First-principles data

* Ir2RhTe3S6 (space group C2/m): HISS (remark: doubtful: the cell and its end members may not have kept one structure) RhTeS$_2$–IrTeS$_2$ mixing energy (R$\bar{3}$m endmembers as reference) 0.600 meV per atom